| formula | symmetry | system | method | remark | result |
|---|---|---|---|---|---|
| WCu3 | Pmmn | on the lattice of TiCu3 | WC | - | theoretical VBM–CBM gap 0.00 eV |
| PAt$_{3}$ | R$\bar{3}$, No. 148 | (0001)-plane biaxial strain: +1.5% | rev-vdW-DF2 | doubtful: the cell may not be fully relaxed | average nearest-neighbor distance 2.763 angstrom; minimum first-shell distance around P 2.763 angstrom; distance from P to its farthest first-shell neighbor 3.099 angstrom |
| TaFeGa$_{5}$ intermetallic | P4/mmm, No. 123 | (001)-plane biaxial strain: -1.5% | r2SCAN | doubtful: the k-mesh, or the interpolation on it, may be too coarse | electronic density of states near the Fermi level (within about 0.2 eV) 0.422 states/eV per atom |
| CsCuBr$_{3}$ (cesium copper bromide) | P6$_{3}$/mmc, No. 194 | - | PBEsol | - | electronic density of states near the Fermi level (within about 0.2 eV) 0.893 states/eV per atom; electron spin polarization in an energy window around E$_{F}$ -35.54 %; maximum local spin moment 0.284 μB |
| ScCoBC | Pm, No. 6 | Pm ordered phase, 33% dissimilar pairs | r2SCAN | - | volume per atom 11.0 Å^3/atom |
| Ni2MnSb | Pm-3m | -3.6% biaxial strain in the (001) plane | PBEsol | - | electronic density of states near the Fermi level (within about 0.4 eV) 0.612 states/eV per atom; electron spin polarization in an energy window around E$_{F}$ -4.72 %; maximum local spin moment 3.496 μB; strain energy E$_{s}$ 12.69 meV atom⁻¹; mean in-plane stress σ$_{∥}$ (positive = tensile) -4.069 GPa |
| Mg$_{4}$VO$_{5}$ (magnesium vanadium oxide) | I4/m, No. 87 | spin spiral with a rotation angle of 120° | PBEsol | - | average nearest-neighbor distance 2.093 angstrom |
| Ta$_{2}$Co$_{3}$Al$_{3}$ intermetallic | P4mm, No. 99 | - | AM05 | - | electronic density of states near the Fermi level (within about 0.2 eV) 0.679 states/eV per atom |